First-principles data

With r2SCAN+rVV10//rev-vdW-DF2, we obtain for the reaction Ru(acac)2(CO)2(g) + 2 SiH4(g) → Ru(s) + 2 SiH3OC(CH3)(CHC(CH3)(O))(g) + CHCOH(g) + 1/2 O2(g) (acac: acetylacetonate) (remark: this method missed its lab check, putting depositions too far uphill) a ΔEel for the reaction of 3.94 eV, a Gibbs free energy of reaction at 200 °C and 1 bar partial pressure of each gas of 3.40 eV, a Gibbs free energy of reaction at 300 °C and 1 bar partial pressure of each gas of 3.27 eV and a Gibbs free energy of reaction at 400 °C and 1 bar partial pressure of each gas of 3.13 eV.
With r2SCAN+rVV10//rev-vdW-DF2, we obtain for the reaction Mo(C6H6)2(g) + Si2H6(g) → MoSi2(s) + C6H6(g) + 3 C2H2(g) + 3 H2(g) (remark: this method missed its lab check, putting depositions too far uphill) a ΔEel for the reaction of 4.04 eV, a Gibbs free energy of reaction at 200 °C and 1 bar partial pressure of each gas of 0.31 eV, a Gibbs free energy of reaction at 300 °C and 1 bar partial pressure of each gas of -0.39 eV and a Gibbs free energy of reaction at 400 °C and 1 bar partial pressure of each gas of -1.10 eV.
Calculations on the reaction Ir(CH2CHCH2)3(g) → Ir(s) + 2 CH2CCH2(g) + 3/2 C2H2(g) + 2 H2(g) with r2SCAN+rVV10//rev-vdW-DF2 (remark: this method missed its lab check, putting depositions too far uphill) yield a ΔEel for the reaction of 5.94 eV, a Gibbs free energy of reaction at 200 °C and 1 bar partial pressure of each gas of 1.93 eV, a Gibbs free energy of reaction at 300 °C and 1 bar partial pressure of each gas of 1.24 eV and a Gibbs free energy of reaction at 400 °C and 1 bar partial pressure of each gas of 0.54 eV.
Calculations on the reaction 3 Al(CH3CH(CH2)CH3)3(g) + Ni(CH2CHCH2)Cp(g) → NiAl(s) + Al(CH3CH(CH2)CH3)2Cp(g) + Al(CH3CH(CH2)CH3)2(CH2CHCH2)(g) + 5 CH3C(CH2)CH3(g) + 5/2 H2(g) with rev-vdW-DF2 (remark: this method missed its lab check, putting depositions too far uphill) yield a ΔEel for the reaction of 1.30 eV, a Gibbs free energy of reaction at 200 °C and 1 bar partial pressure of each gas of -3.28 eV, a Gibbs free energy of reaction at 300 °C and 1 bar partial pressure of each gas of -4.09 eV and a Gibbs free energy of reaction at 400 °C and 1 bar partial pressure of each gas of -4.91 eV.
Calculations on the reaction W((CH3)3CN)2(N(CH3)2)2(g) + CH3OH(g) → W(s) + HN(CH3)2(g) + CH3NCH2(g) + 2 CH3CN(g) + CO(g) + 4 CH4(g) with optB88-vdW//rev-vdW-DF2 (remark: this method missed its lab check, putting depositions too far uphill) yield a ΔEel for the reaction of 3.33 eV, a Gibbs free energy of reaction at 200 °C and 1 bar partial pressure of each gas of -2.30 eV, a Gibbs free energy of reaction at 300 °C and 1 bar partial pressure of each gas of -3.35 eV and a Gibbs free energy of reaction at 400 °C and 1 bar partial pressure of each gas of -4.38 eV.
Calculations on the reaction 3 HfCl4(g) + 9/2 N2H4(g) → Hf3N4(s) + 3/2 N2(g) + 12 HCl(g) + 2 NH3(g) with r2SCAN+rVV10//rev-vdW-DF2 (remark: this method missed its lab check, putting depositions too far uphill) yield a ΔEel for the reaction of 2.14 eV, a Gibbs free energy of reaction at 200 °C and 1 bar partial pressure of each gas of -3.90 eV, a Gibbs free energy of reaction at 300 °C and 1 bar partial pressure of each gas of -4.84 eV and a Gibbs free energy of reaction at 400 °C and 1 bar partial pressure of each gas of -5.81 eV.
Calculations on the reaction CoH(PF3)4(g) + Si2H6(g) → CoSi2(s) + 4 PF3(g) + 7/2 H2(g) with r2SCAN+rVV10//rev-vdW-DF2 (remark: this method missed its lab check, putting depositions too far uphill) yield a ΔEel for the reaction of 1.10 eV, a Gibbs free energy of reaction at 200 °C and 1 bar partial pressure of each gas of -2.80 eV, a Gibbs free energy of reaction at 300 °C and 1 bar partial pressure of each gas of -3.52 eV and a Gibbs free energy of reaction at 400 °C and 1 bar partial pressure of each gas of -4.25 eV.
Calculations on the reaction Cu(hfac)(cod)(g) + 8/3 NH3(g) → Cu(s) + cod(g) + 3/2 C2H2(g) + 2 CO(g) + 4/3 N2(g) + 6 HF(g) (cod: 1,5-cyclooctadiene, hfac: hexafluoroacetylacetonate) with optB88-vdW//rev-vdW-DF2 (remark: this method missed its lab check, putting depositions too far uphill) yield a ΔEel for the reaction of 4.53 eV, a Gibbs free energy of reaction at 200 °C and 1 bar partial pressure of each gas of -2.19 eV, a Gibbs free energy of reaction at 300 °C and 1 bar partial pressure of each gas of -3.45 eV and a Gibbs free energy of reaction at 400 °C and 1 bar partial pressure of each gas of -4.71 eV.
With rev-vdW-DF2, we obtain for the reaction 2 MoCl4(g) + 8/3 (CH3)3CNH2(g) → Mo2N(s) + 8/3 CH3C(CH2)CH3(g) + 5/6 N2(g) + 8 HCl(g) (remark: this method missed its lab check, putting depositions too far uphill) a ΔEel for the reaction of 3.89 eV, a Gibbs free energy of reaction at 200 °C and 1 bar partial pressure of each gas of -1.49 eV, a Gibbs free energy of reaction at 300 °C and 1 bar partial pressure of each gas of -2.40 eV and a Gibbs free energy of reaction at 400 °C and 1 bar partial pressure of each gas of -3.32 eV.
With RPBE//rev-vdW-DF2, we obtain for the reaction CoCp(CO)2(g) + 2 Al(C2H5)3(g) → CoAl(s) + AlCp(g) + 4 C2H4(g) + 2 C2H6(g) + 2 CO(g) + H2(g) (remark: this method missed its lab check, putting depositions too far uphill) a ΔEel for the reaction of 2.52 eV, a Gibbs free energy of reaction at 200 °C and 1 bar partial pressure of each gas of -2.29 eV, a Gibbs free energy of reaction at 300 °C and 1 bar partial pressure of each gas of -3.18 eV and a Gibbs free energy of reaction at 400 °C and 1 bar partial pressure of each gas of -4.05 eV.
With rev-vdW-DF2, we obtain for the reaction ZrBr4(g) + 13/3 [Al(CH3)2Cl]2(g) → ZrAl3(s) + 13/3 Al(CH3)Cl2(g) + 4/3 AlBr3(g) + 13 CH3(g) (remark: this method missed its lab check, putting depositions too far uphill) a ΔEel for the reaction of 29.21 eV, a Gibbs free energy of reaction at 200 °C and 1 bar partial pressure of each gas of 18.44 eV, a Gibbs free energy of reaction at 300 °C and 1 bar partial pressure of each gas of 16.50 eV and a Gibbs free energy of reaction at 400 °C and 1 bar partial pressure of each gas of 14.58 eV.
Calculations on the reaction Zr(N(CH3)2)4(g) + 2/3 Si3H8(g) → ZrSi2(s) + 4 CH3NCH2(g) + 14/3 H2(g) with rev-vdW-DF2 (remark: this method missed its lab check, putting depositions too far uphill) yield a ΔEel for the reaction of 4.00 eV, a Gibbs free energy of reaction at 200 °C and 1 bar partial pressure of each gas of -0.92 eV, a Gibbs free energy of reaction at 300 °C and 1 bar partial pressure of each gas of -1.79 eV and a Gibbs free energy of reaction at 400 °C and 1 bar partial pressure of each gas of -2.66 eV.
Calculations on conversion of one PtF6(g) with 3 HCOOH(g) to Pt(s), releasing 3 CO2(g) and 6 HF(g) with RPBE//rev-vdW-DF2 (remark: this method missed its lab check, putting depositions too far uphill) yield a ΔEel for the reaction of -8.93 eV, a Gibbs free energy of reaction at 200 °C and 1 bar partial pressure of each gas of -12.19 eV, a Gibbs free energy of reaction at 300 °C and 1 bar partial pressure of each gas of -12.83 eV and a Gibbs free energy of reaction at 400 °C and 1 bar partial pressure of each gas of -13.48 eV.
With r2SCAN+rVV10//rev-vdW-DF2, we obtain for the reaction 1/2 [ScBr3]2(g) + 7/2 Si2Cl6(g) → ScSi(s) + 3 SiBrCl3(g) + 3 SiCl4(g) (remark: this method missed its lab check, putting depositions too far uphill) a ΔEel for the reaction of 1.14 eV, a Gibbs free energy of reaction at 200 °C and 1 bar partial pressure of each gas of -0.02 eV, a Gibbs free energy of reaction at 300 °C and 1 bar partial pressure of each gas of -0.23 eV and a Gibbs free energy of reaction at 400 °C and 1 bar partial pressure of each gas of -0.44 eV.
With r2SCAN+rVV10//rev-vdW-DF2, we obtain for the reaction Ni(iPr-dad)2(g) + SiH4(g) → NiSi(s) + 2 iPr-dad(g) + 2 H2(g) (iPr-dad: 1,4-diisopropyl-1,4-diazabutadiene) (remark: this method missed its lab check, putting depositions too far uphill) a ΔEel for the reaction of -0.23 eV, a Gibbs free energy of reaction at 200 °C and 1 bar partial pressure of each gas of -1.89 eV, a Gibbs free energy of reaction at 300 °C and 1 bar partial pressure of each gas of -2.21 eV and a Gibbs free energy of reaction at 400 °C and 1 bar partial pressure of each gas of -2.53 eV.
With rev-vdW-DF2, we obtain for the reaction 5 MoCl5(g) + 37/4 SiH2Cl2(g) → Mo5Si3(s) + 25/4 SiCl4(g) + 37/2 HCl(g) (remark: this method missed its lab check, putting depositions too far uphill) a ΔEel for the reaction of -5.32 eV, a Gibbs free energy of reaction at 200 °C and 1 bar partial pressure of each gas of -10.76 eV, a Gibbs free energy of reaction at 300 °C and 1 bar partial pressure of each gas of -11.83 eV and a Gibbs free energy of reaction at 400 °C and 1 bar partial pressure of each gas of -12.89 eV.